DFT results

compound & symmetry & method & remark & result \\
\hline
AgCuHgPbSe4 & I-4 & DFT (r2SCAN) & - & crystal density 6.836 g/cm^3; mean NN distance 2.501 angstrom; unit cell dimension a 6.083 angstrom; unit-cell edge length c 11.75 angstrom; average of the 4 shortest interatomic distances from the Pb site 2.722 angstrom \\
Mo$_{2}$ZrC$_{2}$ & Immm & DFT (r2SCAN) & - & crystal density 7.592 g/cm^3; mean NN distance 2.154 angstrom; unit cell dimension a 3.154 angstrom; lattice parameter b 4.185 angstrom; unit-cell edge length c 10.18 angstrom; average of the 4 shortest interatomic distances from the Mo site 2.119 angstrom \\
ZnAg$_{2}$SiS$_{2}$Se$_{2}$ & C2 & hybrid DFT (HSE06) & - & crystal density 4.869 g/cm^3; mean NN distance 2.312 angstrom; unit cell dimension a 13.38 angstrom; lattice parameter b 5.433 angstrom; unit-cell edge length c 5.439 angstrom; conventional unit cell angle β 113.6 deg \\
AuAg$_{2}$Na$_{3}$C$_{6}$ & C2/m & DFT (r2SCAN) & - & crystal density 4.202 g/cm^3; mean NN distance 1.797 angstrom; unit cell dimension a 11.79 angstrom; lattice parameter b 5.258 angstrom; unit-cell edge length c 7.452 angstrom; conventional unit cell angle β 108.6 deg \\
AlInAg$_{2}$Se$_{4}$ & I-4 & hybrid DFT (HSE06) & - & crystal density 5.282 g/cm^3; mean NN distance 2.494 angstrom; unit cell dimension a 6.084 angstrom; unit-cell edge length c 11.44 angstrom; average of the 4 shortest interatomic distances from the Al site 2.400 angstrom \\
Cu2NbAs2 & P-3m1 & DFT (r2SCAN) & - & crystal density 7.557 g/cm^3; mean NN distance 2.440 angstrom; unit cell dimension a 3.813 angstrom; unit-cell edge length c 6.455 angstrom; average of the 6 shortest interatomic distances from the Nb site 2.691 angstrom \\
In$_{2}$Ga$_{3}$As$_{4}$Sb & Imm2 & DFT (r2SCAN) & - & crystal density 5.455 g/cm^3; mean NN distance 2.546 angstrom; unit cell dimension a 4.186 angstrom; lattice parameter b 4.200 angstrom; unit-cell edge length c 29.79 angstrom; average of the 4 shortest interatomic distances from the In site 2.660 angstrom \\
Sr5LaMg2Ag4 & I4/mmm & DFT-PBEsol & - & crystal density 4.872 g/cm^3; mean NN distance 3.344 angstrom; unit cell dimension a 5.472 angstrom; unit-cell edge length c 24.07 angstrom; average of the 14 shortest interatomic distances from the La site 3.501 angstrom \\
Mo$_{5}$Nb$_{2}$W & I4/mmm & DFT (r2SCAN) & - & crystal density 10.90 g/cm^3; mean NN distance 2.759 angstrom; unit cell dimension a 6.374 angstrom; unit-cell edge length c 6.370 angstrom; average of the 8 shortest interatomic distances from the W site 2.759 angstrom \\
MnBaSb & P4/nmm & DFT-PBEsol & not the ground state & crystal density 6.172 g/cm^3; mean NN distance 2.974 angstrom; unit cell dimension a 4.709 angstrom; unit-cell edge length c 7.621 angstrom; average of the 4 shortest interatomic distances from the Sb site 2.760 angstrom \\
TaTiSi$_{2}$ & Pmc2$_{1}$ & DFT (r2SCAN) & - & crystal density 7.943 g/cm^3; mean NN distance 2.480 angstrom; unit cell dimension a 3.698 angstrom; lattice parameter b 4.989 angstrom; unit-cell edge length c 6.459 angstrom; average of the 7 shortest interatomic distances from the Ta site 2.630 angstrom \\
InGa2BAs2P2 & Cm & DFT (r2SCAN) & - & crystal density 4.853 g/cm^3; mean NN distance 2.231 angstrom; unit cell dimension a 12.89 angstrom; lattice parameter b 3.837 angstrom; unit-cell edge length c 6.688 angstrom; conventional unit cell angle β 99.50 deg \\
Ga$_{4}$P$_{2}$AsSb & P-42m & DFT (r2SCAN) & - & crystal density 4.882 g/cm^3; mean NN distance 2.432 angstrom; unit cell dimension a 5.671 angstrom; unit-cell edge length c 5.684 angstrom; average of the 4 shortest interatomic distances from the Ga site 2.460 angstrom \\
HRhSe2 & Pmn21 & r²SCAN+D3(BJ) & - & crystal density 6.008 g/cm^3; mean NN distance 1.970 angstrom; unit cell dimension a 3.710 angstrom; lattice parameter b 8.006 angstrom; unit-cell edge length c 4.872 angstrom; average Se-site bond length (first coordination sphere) 2.287 angstrom \\
Zn$_{2}$Pb$_{2}$STe$_{3}$ & Pm & DFT (r2SCAN) & - & crystal density 6.580 g/cm^3; mean NN distance 2.655 angstrom; unit cell dimension a 7.354 angstrom; lattice parameter b 4.252 angstrom; unit-cell edge length c 7.748 angstrom; conventional unit cell angle β 90.39 deg \\
IrTi & Cmcm & DFT (r2SCAN) & - & crystal density 13.42 g/cm^3; mean NN distance 2.645 angstrom; unit cell dimension a 6.897 angstrom; lattice parameter b 8.192 angstrom; unit-cell edge length c 4.207 angstrom; minimum pair distance r$_{min}$ around Ir sites 2.635 angstrom \\
Pb2In2STe4 & R3m & r²SCAN+rVV10 & - & crystal density 7.026 g/cm^3; mean NN distance 2.919 angstrom; unit cell dimension a 4.286 angstrom; unit-cell edge length c 52.89 angstrom; average of the 6 shortest interatomic distances from the In site 3.023 angstrom \\
Lu$_{2}$SrO$_{4}$ & Fd-3m & DFT (r2SCAN) & - & crystal density 7.512 g/cm^3; mean NN distance 2.263 angstrom; unit cell dimension a 9.608 angstrom; average of the 4 shortest interatomic distances from the Sr site 2.375 angstrom \\
ZnCd$_{5}$Se$_{6}$ & P3m1 & DFT (r2SCAN) & - & crystal density 5.482 g/cm^3; mean NN distance 2.603 angstrom; unit cell dimension a 4.276 angstrom; unit-cell edge length c 21.07 angstrom; average of the 4 shortest interatomic distances from the Se site 2.625 angstrom \\
Ga$_{2}$Ni$_{3}$W & P4/mmm & DFT (r2SCAN) & - & crystal density 11.27 g/cm^3; mean NN distance 2.513 angstrom; unit cell dimension a 2.728 angstrom; unit-cell edge length c 9.887 angstrom; average of the 12 shortest interatomic distances from the Ga site 2.570 angstrom \\
Zr$_{3}$SnS$_{8}$ & C2/m & r²SCAN+D3(BJ) & - & crystal density 3.924 g/cm^3; mean NN distance 2.559 angstrom; unit cell dimension a 24.27 angstrom; lattice parameter b 3.663 angstrom; unit-cell edge length c 6.383 angstrom; conventional unit cell angle β 104.6 deg \\
B$_{2}$PSb & R3m & DFT (r2SCAN) & - & crystal density 4.888 g/cm^3; mean NN distance 2.034 angstrom; unit cell dimension a 3.468 angstrom; unit-cell edge length c 17.06 angstrom; average of the 4 shortest interatomic distances from the B site 2.129 angstrom \\
Ga$_{3}$CuPd$_{2}$Mg$_{3}$ & P-62m & DFT (r2SCAN) & - & crystal density 6.467 g/cm^3; mean NN distance 2.647 angstrom; unit cell dimension a 7.289 angstrom; unit-cell edge length c 3.117 angstrom; average of the 9 shortest interatomic distances from the Cu site 2.639 angstrom \\
Al$_{4}$Cu$_{2}$Pt & Cmmm & DFT (r2SCAN) & - & crystal density 7.023 g/cm^3; mean NN distance 2.519 angstrom; unit cell dimension a 6.065 angstrom; lattice parameter b 8.181 angstrom; unit-cell edge length c 4.099 angstrom; average of the 12 shortest interatomic distances from the Pt site 2.684 angstrom \\